| crystal | method | closest C(ads)–Ir(surf) contact [angstrom] | longest C-C bond length in the adsorbate [angstrom] |
|---|---|---|---|
| CCCCC/Ir(111) adsorption system | rev-vdW-DF2 | 1.99 | 1.35 |